Simulation summary

We ran DFT-r2SCAN on an O atom (bonded to 1 In, 1 Ga and 1 Zn; 3.22 Å from the defect) at an O vacancy (charge +2; the missing O was bonded to 2 Ga and 1 Zn; nearest metals Ga at 2.3 Å, Ga at 2.8 Å, Zn at 3.4 Å and In at 4.0 Å) in low-density a-InGaZnO4 model with ρ = 5.24 g·cm⁻³ (remark: such values missed their lab check; a learned potential made the glass) and found that its ¹⁷O quadrupolar coupling constant C_Q is 4.59 MHz and its quadrupolar asymmetry parameter η_Q is 0.78.